1T-PtSe2 (P-3m1)
functional: r2SCAN+rVV10
density of states within about 0.4 eV of the Fermi level: 0.185 states/eV per atom

BaLaPd2P2 (P-3m1), at 6 GPa
functional: r2SCAN
change in volume: -5.956 %